First-principles data

N on O's site with added H near the interface of amorphous Al2O3 on β-Ga2O3(-201), depth 5.9 Å in β-Ga<sub>2</sub>O<sub>3</sub> (from interface 1) by r²SCAN (remark: one site in one model; its depth differs with its charge; not checked against measurements) -> binding energy (positive if bound) relative to interstitial H 4.3 Å into the β-Ga2O3 (Fermi level at the VBM of β-Ga2O3) 0.21 eV, binding energy (positive if bound) relative to interstitial H 4.3 Å into the β-Ga2O3 (Fermi level at mid-gap of β-Ga2O3) 0.61 eV, binding energy (positive if bound) relative to interstitial H 4.3 Å into the β-Ga2O3 (Fermi level at the CBM of β-Ga2O3) 0.61 eV
the aqueous cleavage of the Si-H bond of Si(SiH3)3-H (a cluster model of silicon) by HF, 2 further explicit waters, etchant at 1 mol/L, associative path by ωB97M-V/SMD//B3LYP-D4 (remark: this method missed its lab check) -> ΔG‡ at 25 °C (maximum rise in G from the reactants or any prior minimum) 134.1 kJ mol⁻¹, log10 k (Eyring, per bond, k in s⁻¹, 25 °C, 1 M etchant) -10.7, decimal logarithm of the second-order Eyring rate coefficient per bond in dm³ mol⁻¹ s⁻¹ at 25 °C and infinite dilution -10.7
zircon-type ZrSiO<sub>4</sub>, Ru interstitial, best-case growth conditions for incorporation, μ_Ru = 0 eV with the elemental standard state as zero by r2SCAN with HSE06 band edges (remark: a lower state may be missing; not checked against measurements) -> formation energy at the VBM for charge state -4 29.23 eV, energy of defect formation with the Fermi level at the gap centre 4.83 eV
clean α-Al<sub>2</sub>O<sub>3</sub>(0001) surface, ordered monolayer of the thiol C18H38S (R-SH → RS* + H*, R = octadecyl, H* on a surface anion) by r2SCAN+rVV10 on rev-vdW-DF2 geometries (remark: not checked against measurements; a small difference, which magnifies errors) -> differential reaction energy per molecule from 2.56 to 3.41 molecules/nm² (negative = favorable) -3.1 eV, differential reaction energy per molecule from 3.41 to 5.11 molecules/nm² (negative = favorable) -2.7 eV